{"formula": "body-centered tetragonal indium(110)/cubic gallium phosphide (110) stack, coincidence cell 2", "experimental value": "In on GaP: Schottky barrier for holes = 1.04 eV ((110) face, laterally homogeneous, image-force corrected, I/V)", "xc": "r2SCAN+rVV10 with HSE06 band edges", "remark": "this method failed a lab check: a barrier's change between two metals on one substrate", "Schottky barrier height for electrons [eV]": 1.41, "Schottky barrier height for holes [eV]": 0.800}
{"formula": "Os on Si(001)", "experimental value": "Os on Si: Schottky barrier for electrons = 0.7 eV (300 K, n-type)", "xc": "r2SCAN with HSE06 band edges", "Schottky barrier height for electrons [eV]": 0.581, "Schottky barrier height for holes [eV]": 0.538}